Computed values

Compound	Case	Theory	Result
gaseous CF3C(O)CCOH	-	PBE0-D3(BJ)	nearest-neighbour C–O distance 1.200 Å; longest C-O bond length 1.28 Å; shortest C-C distance 1.200 Å; longest C-C bond length 1.55 Å; O–H distance 0.96 Å; nearest-neighbour C–F distance 1.320 Å
gaseous O2CH⁺	singlet, rearranged, cation of: the neutral radical of the formato ligand	ωB97X-D3(BJ)	minimum internuclear distance r_min(C–O) 1.121 Å; d(C–H) 1.913 Å